Simulation summary

At the WC level, ZnMnPbF$_6$ in P312 shows a formation energy per atom of -2.24 eV atom⁻¹.

At the RPA@r2SCAN level, AlScSi$_2$ in P$\bar{3}$m1 (remark: doubtful: it includes the strain energy of another functional's geometry) shows a formation energy per atom of -0.30 eV atom⁻¹.

At the RPA@r2SCAN level, CoAsO4 in Pnc2 shows a formation energy per atom of -1.28 eV atom⁻¹.

At the MACE-MPA-0 (machine-learned potential) level, NiAgCo$_4$ in P$\bar{6}$m2 shows a formation energy per atom of 0.18 eV atom⁻¹.